AgGd3O6 (No. 2); r2SCAN+rVV10; largest atom-resolved magnetic moment 6.85 μB; magnetisation μ_0M 0.00 T; ferromagnetic stabilization energy relative to the lowest competing magnetic order -4 meV per magnetic atom